DFT results

At the DFT-HSE06 level, Ta on Hf's site next to Y on Hf's site in monoclinic HfO2 (P21/c) (charge -1, spin 1/2, about C1 symmetry, nucleus: Ta with 7 O at 2.00 to 2.24 Å, part of the defect and with the most spin) shows a spin-up minus spin-down electron count in the atom's Voronoi cell of 0.679 electrons, a s-orbital spin population in the atom's PAW sphere of 0.079 electrons, a p-projected spin magnetization within the atom's PAW sphere of 0.001 electrons, an integrated d spin density inside the atomic PAW sphere of 0.673 electrons and an atomic f spin population ρf (PAW sphere) of 0.001 electrons.